crystal; case; theory; remark; ε(+2/0) − E_VBM, In₀.₅Ga₀.₅As [eV]
arsenic-vacancy–fluorine complex near the interface of Al₂O₃-capped cation-terminated In₀.₅Ga₀.₅As(001); 2.0 Å below interface 1 on the In₀.₅Ga₀.₅As side, top Al₂O₃/cation-terminated In₀.₅Ga₀.₅As(001) interface; HISS; "one site in one model; the same calculation in HSE06 missed its lab check"; 0.35